PET-OMat-S (machine-learned potential) predicts that MnFeNi2 (Pmmm) (remark: doubtful: it relaxed to a cell whose proportions differ from the given one's by over 8%) has a bulk modulus B0 of 127 GPa. SevenNet-0 (machine-learned potential) predicts that monoclinic Ga3Al2P5 (Cm) (uniaxial strain ε = -2% along [100]) has an average volume per atom of 21 Å³/atom.